1. ordered InSe0.75S0.25 (No. 8), 2D sheet, 2 layers: HSE06@PBE (remark: doubtful) valence band maximum below the vacuum level 6.03 eV
2. AlB2N3 (No. 119), (1 0 0) facet, 8.1 Å film: PW91 valence band maximum below the vacuum level 5.39 eV
3. ZrMo2O8 (P-3m1), sheet, 1 layer: r²SCAN+rVV10 valence band maximum below the vacuum level 9.19 eV
4. CuPt-ordered In0.5Al0.5P (No. 160), (11-20) facet, 12.1 Å film: r²SCAN+SOC valence band maximum below the vacuum level 5.68 eV
5. ordered GaSe0.5S0.5, neutral S vacancy (V_S) in a sheet, 36-atom cell: HSE06 (remark: doubtful: the k-mesh, or the interpolation on it, may be too coarse) valence band maximum below the vacuum level 5.93 eV
6. ordered In0.4Ga0.6P0.2As0.8 (No. 160), (11-20) facet, 8.2 Å film: r2SCAN valence band maximum below the vacuum level 5.26 eV
7. WSSe (R3m), sheet, 1 layer: LDA (remark: doubtful) valence band maximum below the vacuum level 6.03 eV
8. ordered Sb2S1.5Te1.5 (No. 12), (0 1 0) facet, 8.2 Å film: LDA valence band maximum below the vacuum level 5.07 eV
9. GaAlS3 (No. 8), (0 1 0) facet, 7.2 Å film: PBEsol valence band maximum below the vacuum level 5.55 eV
10. ordered Ga0.2Al0.8P (No. 119), (1 0 0) facet, 3.9 Å film: HSE06 valence band maximum below the vacuum level 6.48 eV
11. 2H-SnS2 (P-3m1), sheet, 3 layers: PBE valence band maximum below the vacuum level 6.67 eV [expt.: SnS2 (P-3m1): ionisation energy 6.44 eV (single crystal, 300 K, slight surface contamination, possible band bending, XPS)]
12. PtS2, 2D sheet, under +2% of biaxial strain in its plane: HSE06 valence band maximum below the vacuum level 6.94 eV